formula; symmetry; case; theory; result
β-yttrium disilicate; -; uniaxially strained by +1.5% along [010], zero transverse strain; DFT (PBEsol); "strain-induced change in total energy 1.740 meV/atom; uniaxial tensile stress (negative in compression) 2.839 GPa"
Li2ZrF6 (lithium hexafluorozirconate); P-31m, no. 162; (0001) in-plane biaxial strain of -1%; CHGNet 0.3.0 (machine-learned potential); "strain-induced change in total energy 0.542 meV/atom; average of the two in-plane principal stresses (tension taken as positive) -0.762 GPa"
KY2AgO4 (potassium yttrium silver oxide); C2/m, no. 12; (010) in-plane biaxial strain of -1.6%; PET-MAD-S 1.6 (machine-learned potential); "strain-induced change in total energy 4.611 meV/atom; average of the two in-plane principal stresses (tension taken as positive) -3.056 GPa"
Pt3Cu; Pmmm; +2.4% uniaxial strain along [001], other dimensions held; MACE-MPA-0 (machine-learned potential); "strain-induced change in total energy 7.922 meV/atom; uniaxial tensile stress (negative in compression) 6.750 GPa"
SbBr3 (antimony tribromide); C2/m, no. 12; -2.4% [100] uniaxial strain; PBE+D3(BJ); "strain-induced change in total energy 1.355 meV/atom; uniaxial tensile stress (negative in compression) -0.505 GPa"
SiGe; R3m; +0.8% biaxial strain in the (0001) plane; DFT (PBE); "strain-induced change in total energy 1.565 meV/atom; average of the two in-plane principal stresses (tension taken as positive) 1.401 GPa"
cubic potassium niobate; -; under biaxial strain of +3% in the (001) plane, other dimensions fixed; PET-MAD-S 1.6+D3(BJ) (machine-learned potential); "strain-induced change in total energy 27.83 meV/atom; average of the two in-plane principal stresses (tension taken as positive) 11.01 GPa"
rhombohedral Sb; R-3m; +2.25% shear strain between [0001] and [1-100]; r2SCAN meta-GGA; "strain-induced change in total energy 1.486 meV/atom; stress in shear 0.653 GPa"
In5P3As2; Cm; +2.4% uniaxial strain along [010]; r2SCAN meta-GGA; "strain-induced change in total energy 4.042 meV/atom; uniaxial tensile stress (negative in compression) 1.992 GPa"
Al3SbAs2; P3m1; +2.25% shear strain between [11-20] and [1-100]; r2SCAN meta-GGA; "strain-induced change in total energy 1.708 meV/atom; stress in shear 0.973 GPa"
InAlS3; R3c; +1.5% shear strain between [11-20] and [0001]; PET-OMAD-S (machine-learned potential); "strain-induced change in total energy 0.463 meV/atom; stress in shear 0.511 GPa"
TaW intermetallic; Cmmm, no. 65; under biaxial strain of -3.6% in the (100) plane, other dimensions fixed; EAM (force field); "strain-induced change in total energy 82.39 meV/atom; average of the two in-plane principal stresses (tension taken as positive) -23.46 GPa"
LiNiO2 (lithium nickel oxide); P4/mmm, no. 123; under biaxial strain of +1.5% in the (110) plane, other dimensions fixed; SevenNet-0 (machine-learned potential); "strain-induced change in total energy 4.339 meV/atom; average of the two in-plane principal stresses (tension taken as positive) 5.425 GPa"
Ba2AgAuBi2; P-6m2; -2% uniaxial strain along [0001]; DFT-LDA; "strain-induced change in total energy 1.842 meV/atom; uniaxial tensile stress (negative in compression) -0.854 GPa"
cuprite (cuprous oxide); -; +0.75% [001] uniaxial strain; rigid-ion Morse (force field); "strain-induced change in total energy -0.028 meV/atom; uniaxial tensile stress (negative in compression) -0.093 GPa"
rock-salt silver fluoride; -; (110) in-plane biaxial strain of +1%; MACE-MPA-0 (machine-learned potential); "strain-induced change in total energy 0.002 meV/atom; average of the two in-plane principal stresses (tension taken as positive) 0.004 GPa"